First-principles data

| Compound | Symmetry | System | Method | Calculated energy band gap [eV] |
|---|---|---|---|---|
| W2Mn3Co | R-3m | on the lattice of Nb2Mn3Co | SCAN | 0.0 |